In2CaP2 (space group P63/mmc), electron transport by r2SCAN+SOC (remark: The undoped crystal's own electrons and holes change the coefficient by 10 μV/K or more up to 10¹⁸ per cm³ at 900 K, and the second set's often at heavier doping and lower temperature too. Those values hang on the gap, and on giving electrons and holes the same relaxation time. r2SCAN usually makes a gap too narrow. HSE06 gives these bands a gap of 1.12 eV) -> Seebeck coefficient at 300 K and a carrier concentration of 1e+18 cm⁻³ -424 μV K⁻¹, Seebeck coefficient at 300 K and a carrier concentration of 1e+19 cm⁻³ -232 μV K⁻¹, Seebeck coefficient at 300 K and a carrier concentration of 1e+20 cm⁻³ -85 μV K⁻¹, Seebeck coefficient at 300 K and a carrier concentration of 1e+21 cm⁻³ -55 μV K⁻¹
La2GeI2 (space group R-3m), electrons by r2SCAN+SOC (remark: The undoped crystal's own electrons and holes change the coefficient by 10 μV/K or more up to 10¹⁹ per cm³ at 600 K and up to 10²⁰ at 900 K, and the second set's often at heavier doping and lower temperature too. Those values hang on the gap, and on giving electrons and holes the same relaxation time. r2SCAN usually makes a gap too narrow. HSE06 gives these bands a gap of 0.60 eV) -> Seebeck coefficient at 300 K and a carrier concentration of 1e+18 cm⁻³ -589 μV K⁻¹, Seebeck coefficient at 300 K and a carrier concentration of 1e+19 cm⁻³ -390 μV K⁻¹, Seebeck coefficient at 300 K and a carrier concentration of 1e+20 cm⁻³ -194 μV K⁻¹, Seebeck coefficient at 300 K and a carrier concentration of 1e+21 cm⁻³ -36 μV K⁻¹
Sr3WO6 (tristrontium tungstate) (space group P21/c), electron transport by HSE06+SOC -> Seebeck coefficient at 300 K and a carrier concentration of 1e+18 cm⁻³ -516 μV K⁻¹, Seebeck coefficient at 300 K and a carrier concentration of 1e+19 cm⁻³ -322 μV K⁻¹, Seebeck coefficient at 300 K and a carrier concentration of 1e+20 cm⁻³ -157 μV K⁻¹, Seebeck coefficient at 300 K and a carrier concentration of 1e+21 cm⁻³ -72 μV K⁻¹
Ba2CuScO4 (space group P4/mmm), holes by r2SCAN+SOC -> Seebeck coefficient at 300 K and a carrier concentration of 1e+18 cm⁻³ 725 μV K⁻¹, Seebeck coefficient at 300 K and a carrier concentration of 1e+19 cm⁻³ 528 μV K⁻¹, Seebeck coefficient at 300 K and a carrier concentration of 1e+20 cm⁻³ 343 μV K⁻¹, Seebeck coefficient at 300 K and a carrier concentration of 1e+21 cm⁻³ 196 μV K⁻¹
CdCu2SiTe2S2 (space group Fmm2), electron transport by HSE06+SOC -> Seebeck coefficient at 300 K and a carrier concentration of 1e+18 cm⁻³ -317 μV K⁻¹, Seebeck coefficient at 300 K and a carrier concentration of 1e+19 cm⁻³ -157 μV K⁻¹, Seebeck coefficient at 300 K and a carrier concentration of 1e+20 cm⁻³ -60 μV K⁻¹
ZnInGaTeS3 (space group P1), holes by HSE06+SOC -> Seebeck coefficient at 300 K and a carrier concentration of 1e+18 cm⁻³ 541 μV K⁻¹, Seebeck coefficient at 300 K and a carrier concentration of 1e+19 cm⁻³ 349 μV K⁻¹, Seebeck coefficient at 300 K and a carrier concentration of 1e+20 cm⁻³ 190 μV K⁻¹, Seebeck coefficient at 300 K and a carrier concentration of 1e+21 cm⁻³ 75 μV K⁻¹
AlNbO4 (aluminum niobate) (space group P2/c), electron transport by HSE06+SOC -> Seebeck coefficient at 300 K and a carrier concentration of 1e+18 cm⁻³ -600 μV K⁻¹, Seebeck coefficient at 300 K and a carrier concentration of 1e+19 cm⁻³ -403 μV K⁻¹, Seebeck coefficient at 300 K and a carrier concentration of 1e+20 cm⁻³ -216 μV K⁻¹, Seebeck coefficient at 300 K and a carrier concentration of 1e+21 cm⁻³ -93 μV K⁻¹
Ca2InAlS5 (space group Cmc21), electrons by HSE06+SOC -> Seebeck coefficient at 300 K and a carrier concentration of 1e+18 cm⁻³ -570 μV K⁻¹, Seebeck coefficient at 300 K and a carrier concentration of 1e+19 cm⁻³ -372 μV K⁻¹, Seebeck coefficient at 300 K and a carrier concentration of 1e+20 cm⁻³ -181 μV K⁻¹, Seebeck coefficient at 300 K and a carrier concentration of 1e+21 cm⁻³ -39 μV K⁻¹
β-sodium gallate, electron transport by HSE06+SOC -> Seebeck coefficient at 300 K and a carrier concentration of 1e+18 cm⁻³ -368 μV K⁻¹, Seebeck coefficient at 300 K and a carrier concentration of 1e+19 cm⁻³ -181 μV K⁻¹, Seebeck coefficient at 300 K and a carrier concentration of 1e+20 cm⁻³ -53 μV K⁻¹
CaIn2S4 (space group Cccm), electrons by r2SCAN+SOC -> Seebeck coefficient at 300 K and a carrier concentration of 1e+18 cm⁻³ -528 μV K⁻¹, Seebeck coefficient at 300 K and a carrier concentration of 1e+19 cm⁻³ -341 μV K⁻¹, Seebeck coefficient at 300 K and a carrier concentration of 1e+20 cm⁻³ -182 μV K⁻¹, Seebeck coefficient at 300 K and a carrier concentration of 1e+21 cm⁻³ -48 μV K⁻¹
RuSbAs (space group Pmn21), electron transport by r2SCAN+SOC (remark: The undoped crystal's own electrons and holes change the coefficient by 10 μV/K or more up to 10¹⁹ per cm³ at 600 K and up to 10²⁰ at 900 K, and the second set's often at heavier doping and lower temperature too. Those values, of which some even have their sign reversed, hang on the gap, and on giving electrons and holes the same relaxation time. r2SCAN usually makes a gap too narrow. HSE06 gives these bands a gap of 0.72 eV) -> Seebeck coefficient at 300 K and a carrier concentration of 1e+18 cm⁻³ -511 μV K⁻¹, Seebeck coefficient at 300 K and a carrier concentration of 1e+19 cm⁻³ -319 μV K⁻¹, Seebeck coefficient at 300 K and a carrier concentration of 1e+20 cm⁻³ -153 μV K⁻¹, Seebeck coefficient at 300 K and a carrier concentration of 1e+21 cm⁻³ -48 μV K⁻¹
Y2SrSi3O10 (space group P-1), hole carriers by HSE06+SOC (remark: The holes are so heavy that they may hop rather than move in bands, which the calculation assumes) -> Seebeck coefficient at 300 K and a carrier concentration of 1e+18 cm⁻³ 718 μV K⁻¹, Seebeck coefficient at 300 K and a carrier concentration of 1e+19 cm⁻³ 520 μV K⁻¹, Seebeck coefficient at 300 K and a carrier concentration of 1e+20 cm⁻³ 321 μV K⁻¹, Seebeck coefficient at 300 K and a carrier concentration of 1e+21 cm⁻³ 121 μV K⁻¹
Sr2Ba3Si2N6 (space group C2/c), hole carriers by r2SCAN+SOC -> Seebeck coefficient at 300 K and a carrier concentration of 1e+18 cm⁻³ 602 μV K⁻¹, Seebeck coefficient at 300 K and a carrier concentration of 1e+19 cm⁻³ 405 μV K⁻¹, Seebeck coefficient at 300 K and a carrier concentration of 1e+20 cm⁻³ 213 μV K⁻¹, Seebeck coefficient at 300 K and a carrier concentration of 1e+21 cm⁻³ 81 μV K⁻¹
AuBaSe3 (space group P21/m), hole carriers by r2SCAN+SOC (remark: The undoped crystal's own electrons and holes change the coefficient by 10 μV/K or more up to 10²¹ per cm³ at 300 K, up to 10²¹ at 600 K and up to 10²¹ at 900 K, and the second set's often at heavier doping and lower temperature too. Those values, of which some even have their sign reversed, hang on the overlap, and on giving electrons and holes the same relaxation time. r2SCAN can close a real gap. HSE06 gives these bands no gap) -> Seebeck coefficient at 300 K and a carrier concentration of 1e+18 cm⁻³ 0 μV K⁻¹, Seebeck coefficient at 300 K and a carrier concentration of 1e+19 cm⁻³ 0 μV K⁻¹, Seebeck coefficient at 300 K and a carrier concentration of 1e+20 cm⁻³ 1 μV K⁻¹, Seebeck coefficient at 300 K and a carrier concentration of 1e+21 cm⁻³ -5 μV K⁻¹
AlInCu2S4 (space group I-4), electron transport by HSE06+SOC -> Seebeck coefficient at 300 K and a carrier concentration of 1e+18 cm⁻³ -300 μV K⁻¹, Seebeck coefficient at 300 K and a carrier concentration of 1e+19 cm⁻³ -127 μV K⁻¹, Seebeck coefficient at 300 K and a carrier concentration of 1e+20 cm⁻³ -34 μV K⁻¹
cubic perovskite cesium magnesium fluoride, hole carriers by HSE06+SOC -> Seebeck coefficient at 300 K and a carrier concentration of 1e+18 cm⁻³ 711 μV K⁻¹, Seebeck coefficient at 300 K and a carrier concentration of 1e+19 cm⁻³ 513 μV K⁻¹, Seebeck coefficient at 300 K and a carrier concentration of 1e+20 cm⁻³ 318 μV K⁻¹, Seebeck coefficient at 300 K and a carrier concentration of 1e+21 cm⁻³ 146 μV K⁻¹